non-crystalline InGaZnO₄, O atom (bonded to 2 Ga and 1 Zn; 3.67 Å from the defect) at an O vacancy (charge +2; the missing O was bonded to 2 In and 1 Zn; nearest metals In at 2.2 Å, Ga at 2.4 Å, Zn at 2.7 Å, Ga at 3.0 Å and In at 3.0 Å) by HSE06 on r2SCAN geometries (remark: such values missed their lab check; a learned potential made the glass) → ¹⁷O quadrupolar coupling constant C_Q 5.88 MHz
a free-standing (101) film of 5 cation layers cut from tetragonal (P42/nmc) Hf0.5Zr0.5O2, indexed on a 3.6 × 3.6 × 5.2 Å cell, Hf and Zr in alternate planes, with 6 H2O taken up on each face per 45 Å² cell by r2SCAN+rVV10 (remark: the same calculation in HSE06 missed its lab check; some molecules are loosely bound and turn easily; sensitive to the arrangement of H; the k-mesh can miss a band edge) → bulk-based ionization potential (IP) of the surface with higher E_vac 5.77 eV, E_vac − E_VBM(bulk) on the side with the lower vacuum level 5.70 eV
MoOCl3 adsorbed on Si-terminated tetragonal MoSi2(112) by optB88-vdW//rev-vdW-DF2 (remark: the same calculation in rev-vdW-DF2 missed its lab check on binding energies; some starts fell apart, so it may be short-lived) → Gibbs adsorption energy within the harmonic approximation at 200 °C and 10 Pa -1.54 eV, Gibbs adsorption energy within the harmonic approximation at 300 °C and 10 Pa -1.23 eV, Gibbs adsorption energy within the harmonic approximation at 400 °C and 10 Pa -0.93 eV
gaseous WOCl4(NCMe), name: (acetonitrile)tetrachlorooxotungsten by ωB97X-D3(BJ) → W–O separation 1.665 Å, r(W-Cl) (center to ligand) 2.302 Å, W–N separation 2.407 Å, minimum bond angle θ(Cl–W–Cl) 88 °, largest Cl–W–Cl bond angle 162 °, Cl–W–N angle 81 °
β-Si3N4(0001) with 6.0 F and 6.0 NH per nm², surface F atom (bonded to Al of the adsorbate; 1.8 Å above the adsorbate-free surface's top heavy atom) beside reacted AlMe2(OiPr) (split into C4H10AlFO (with F from the slab, on F) and CH3 (on Si)), adsorbed at an areal density of 0.67/nm² by HSE06 ΔSCF on r2SCAN+rVV10 geometries (remark: its lab check passed, but had no case like this; other products may be lower) → EB(F 1s) (adsorbate-free surface E_vac = 0, calibrated to one experimental line) 690.15 eV
C1 W1 [P-6m2, hexagonal], vacancy-assisted cobalt migration, on the C sublattice, in a pair with one C vacancy by optB86b-vdW on r2SCAN geometries (remark: not checked against measurements) → solute–vacancy binding energy (positive = attractive) 0.88 eV
the aqueous equilibrium [Zr(H2O)8]⁴⁺ ⇌ [Zr(OH)(H2O)6]³⁺ + H2O + H⁺ by LC-ωPBE-D3(BJ)/SMD//B3LYP-D4 with no outer waters and a literature proton hydration energy (remark: the same calculation in ωB97M-V/SMD missed its lab check; the method's mean absolute error on like measurements is 4.1 log units) → acid ionization constant (pK_a) at 25 °C -5.1
BuOH adsorbed on diamond(100)-(2×1), with one H on each dimer atom, coverage 0.99 per nm², intact by RPBE-D3//r2SCAN+rVV10 (remark: not checked against measurements) → adsorption energy E_ads (negative = exothermic) -0.39 eV
the gas-phase reaction ZrCl3(StBu) → ZrCl3(SH) + Me2C=CH2 by transition-state theory on CCSD(T)//PBE0-D3(BJ) (remark: not checked against measurements) → base-10 logarithm of the high-pressure limiting rate constant (in s⁻¹) at 200 °C -4.8, base-10 logarithm of the high-pressure limiting rate constant (in s⁻¹) at 300 °C -1.5, base-10 logarithm of the high-pressure limiting rate constant (in s⁻¹) at 400 °C 0.9
reaction SeBr₄(g) + e⁻ → SeBr₃(g) + Br⁻(g) by PBE0-D3(BJ)//ωB97X-D3(BJ) (remark: not checked against measurements) → thermodynamic energy threshold E_thr at 0 K -2.00 eV
Ta adatom on free-standing 1H-WSe₂ monolayer with a WSe_3 vacancy cut from the upper face, one W removed with three of its Se neighbours by r2SCAN+rVV10 (remark: this method missed its lab check) → maximum binding energy over all sites, relative to the free atom (positive = bound) 9.51 eV, energy at the penetration transition state, referenced to the free atom -8.95 eV, E_f at the lowest-energy site (μ_Ta = bulk Ta) -1.21 eV, transition-state energy for passing through the sheet, relative to bulk Ta -0.65 eV, relative energy of the deepest site (zero: adatom on pristine sheet) -7.53 eV, ΔETS for passing through the sheet (ref. adatom on pristine sheet) -6.96 eV
single Y adatom on suspended graphene containing a divacancy with its 4 edge atoms alternately replaced by N and O by rev-vdW-DF2 on r2SCAN+rVV10 geometries (remark: not checked against measurements; leaving the opening costs more) → ΔE‡ for passage through the sheet, relative to the landing site 1.87 eV
fluorine-passivated wurtzite ZnO(10-10) with 11.9 fluorine atoms per nm², ligand transfer F* + AlCl3 → Cl* + AlFCl2, which hands Cl to a top Zn atom (originally bonded to 4 F and 1 O), 1.34 nm^2 surface supercell by ωB97M-V//r2SCAN+rVV10 (remark: not checked against measurements; other bonds change too; the surface is metastable, as it has a lower form) → net reaction energy including product desorption, relative to the separated reactants -0.76 eV, energy of reaction from the isolated reactants to the adsorbed products, without desorption -3.50 eV, product desorption energy 2.75 eV
Ti(CH₃CH(CH₂)CH₃)Br₃(ad) → TiBr₃(ad) + CH₃CH(CH₂)CH₃(ad) (γ-TiAl(110) slab, Al termination) by rev-vdW-DF2 (remark: this method missed its lab check) → activation barrier relative to the adsorbed reactant 0.39 eV
α-cristobalite SiO2(101) with 4.9 OCH3 per nm², (dimethylamino)trimethylsilane adsorbed, 1.63 nm² cell, gas at 10 Pa by transition-state theory on HSE06-D3(BJ)//r2SCAN+rVV10 (remark: not checked against measurements; a lower, reacted state exists) → log10 of the equilibrium fractional coverage by the intact molecule at 250 °C, ignoring reactions -9.6
SiMe3(OEt) adsorbed on bare θ-TaN(0001), ending in Ta, non-dissociative adsorption, θ = 1.12 nm⁻² by r2SCAN+rVV10 (remark: the surface is metastable, as it has a lower form; at best metastable, as a reacted form is lower in r2SCAN+rVV10) → d_min(C_ads-Ta_surf) 2.58 Å, d_min(O_ads-Ta_surf) 2.15 Å, d_min(H_ads-Ta_surf) 2.04 Å, largest-magnitude change in Si-O bond length on adsorption (signed) 0.073 Å, largest-magnitude change in Si-C bond length on adsorption (signed) 0.059 Å, largest-magnitude change in C-H bond length on adsorption (signed) 0.054 Å
O vacancy in the vicinity of the a-SiO₂/a-HfO₂ interface, d_int = 1.2 Å (in a-HfO₂, from interface #1) by HISS (remark: one site in one model; a metastable level in HSE06; a nearby site is lower; a lower state of another sort isn't counted; a lower structure may be missing; the same calculation in HSE06 missed its lab check) → +2/+1 trap level above the valence band edge of amorphous HfO₂ 4.49 eV
amorphous gallium zinc oxide (5:1 Ga:Zn) with one O replaced by Cl, relative to half a molecule each of Cl₂ and O₂, electron chemical potential at the CBM, O site originally bonded to Ga at 1.87, 1.93 and 1.95 Å by r2SCAN (remark: a learned potential made the glass; not checked against measurements; one site in one model; includes a lasting rearrangement of the glass) → defect formation energy, q = +1 2.90 eV, defect formation energy, q = -1 3.40 eV
gaseous AsMe2(SMe) by PBE0-D3(BJ) → dipole moment 1.02 D, E(HOMO) -6.42 eV, theoretical H-L gap 6.02 eV, zero-point vibrational energy (ZPVE) 296.8 kJ/mol, standard entropy S° at 298 K 398 J/(mol K), harmonic frequency of the mode with the highest IR intensity 3057 cm-1
Mo [Im-3m, cubic], H on an interstitial site at the 1/2⟨111⟩ dislocation of screw character, b = 1/2⟨111⟩, line direction ⟨111⟩, defect spacing of 8.1 Å along the line by PBEsol → dNN(H) at the dislocation core 1.94 Å, Löwdin atomic charge of H at the dislocation core -0.13 e, separation between the most favourable binding site and the centre of the dislocation core 2.1 Å, Voronoi excess volume of its most favourable core site before segregation 2.4 %
hexagonal GaN, Ge_Ga-Hᵢ, spin magnetic moments of 0 and 1 μB in charge states +2 and +1, respectively, metastable in charge state +2 by HISS (remark: one charge is never the lowest (negative U); the pair isn't bound at some charges; such values missed their lab check) → vertical optical transition energy for electron ionization at q = +1 2.78 eV, Eem^vert (h⁺ capture, initial q = +1) 1.28 eV
Br₂ adsorbed on a bare TiSi₂ (C54) (001) slab, coverage 0.64 per nm², reacted: split into 2 × Br (on Ti), 1 Br-Br bond opened by r2SCAN+rVV10 (remark: the thin slab distorts; the surface is metastable, as it has a lower form) → non-local van der Waals contribution to the adsorption energy -0.26 eV
isolated slab of 8 cation layers cleaved from bulk α-Al₂O₃ (corundum, R-3c) along the (01-12) plane, indexed on a 4.8 × 4.8 × 13.0 Å cell, 2×2 cell, bare, doped with 1 Y for Al per 97 Å² cell, dopants in the second cation layer by r2SCAN+rVV10 (remark: not checked against measurements) → solution energy (taking up bixbyite Y2O3 and giving off corundum) 1.799 eV per Y, dopant-induced shift in the vacuum-level step ΔE_vac (dopant side minus far side) 0.08 eV
B2* ⟶ 2 B* on NiSi₂(111) with Si termination by RPBE//rev-vdW-DF2 (remark: not checked against measurements) → ΔrE for separately adsorbed species 0.99 eV
clean AlN(10-10) with adsorbed AlCl₃, non-dissociative adsorption, θ = 1.08 nm⁻² by RPBE-D3//r2SCAN+rVV10 (remark: not checked against measurements; at best metastable, as a reacted form is lower in r2SCAN+rVV10) → adsorption energy relative to ½ Al₂Cl₆ -3.33 eV
single NbOBr₂ sheet adopting the NbOI₂ crystal structure, at -2% strain along the metal-oxygen chain axis with the other axis held, relaxed from a polar start by r2SCAN (remark: not checked against measurements; it has no polar well) → lattice constant along the metal-oxygen chain axis 3.808 Å, lattice constant along the halogen-bridged axis 7.033 Å, separation of the two outermost atomic planes 4.21 Å, metal dimerization (long minus short metal-metal distance across the halogen bridges) 1.016 Å, 2D stress along the metal-oxygen chain axis (positive if tensile) -2.48 N/m, 2D stress along the halogen-bridged axis (positive if tensile) -0.10 N/m
a shorted capacitor of wurtzite AlN (0001) between Mo(110) electrodes, 12 cation planes thick, bcc Mo strained to fit the film, abrupt single-domain model, at the interface that the polarization points toward by r2SCAN+rVV10 (remark: not checked against measurements) → interfacial separation (outermost film cations to first electrode plane) 2.59 Å, out-of-plane buckling of the electrode's atomic layer adjacent to the film 0.14 Å, areal Bader charge density of the nearer half of the electrode -4.02 e/nm², avg. Bader charge, outermost film N -2.39 e, maximum height of the film's N atoms above its outermost cation plane -0.61 Å
EI fragmentation Co(SiH₃)(CO)₂ + e⁻ → [CO]⁺ + Co(SiH₃)(CO) + 2e⁻ (gas phase) by CCSD(T)//ωB97X-D3(BJ) (remark: not checked against measurements; a ground state's spin is unsure) → thermodynamic energy threshold E_thr at 0 K 14.98 eV
alpha-CaF₂, point defect Tiᵢ by HSE06 (remark: a lower state may be missing; the guest may have taken a host atom's site; this method missed its lab check on levels) → zero-phonon line (ZPL) for electron capture at q = +3 5.51 eV, relaxation energy for electron capture in charge state +3 2.67 eV, Eem (radiative e⁻ capture, initial charge +3) 2.85 eV, free-to-bound emission linewidth at 300 K (electron capture in charge state +3) 0.95 eV
uptake of one C₆H₈O₇ molecule by [Sb(OH)₃](aq) to produce [Sb(C₆H₆O₇)(OH)](aq) with loss of 2 H₂O, ligand, in any protonation state: citrate by PBE0-D3(BJ)/SMD//B3LYP-D4 with no outer waters (remark: not checked against measurements, and ωB97M-V/SMD's mean absolute error on binding constants is 8.1 log units) → log Keq at 25 °C 4.7
gas-phase ligand exchange between TiCl₄ and SiH(CH₃)₃ to form TiHCl₃ and SiCl(CH₃)₃ by PW6B95-D3(BJ)//ωB97X-D3(BJ) (remark: not checked against measurements) → ΔH‡ (298 K, singlet path, vs. separated reactants) 92.8 kJ/mol
single In atom on suspended single-layer GaSe with one V_Se in the top face by rev-vdW-DF2 on r2SCAN+rVV10 geometries (remark: not checked against measurements) → activation energy for passing through the sheet from above, starting from the landing site 2.18 eV, energy barrier for penetration through the sheet from below, measured from the landing site 2.05 eV